First-principles data

Tl2InVBr6 (P-1, no. 2) was studied in r2SCAN+U+rVV10 shifted to the HSE06 gap, where its n(589 nm) at 49° from the b axis equals 1.91, its RI at 589 nm (vibration direction 14° from a) equals 2.06 and its refractive index (589 nm, 46° from c) equals 2.37.